According to r²SCAN, one additional C atom incorporated in an amorphous Ta4N matrix (in a single cell, at the most stable site, nearest Ta atoms at 2.14, 2.16, 2.21, 2.24, 2.27, 2.30 Å) (remark: a learned potential made the glass) has a Bader charge of C of -1.87 e, a rough partial volume of C of 4.1 Å³ and a largest displacement of a host atom (one of Ta) of 0.71 Å.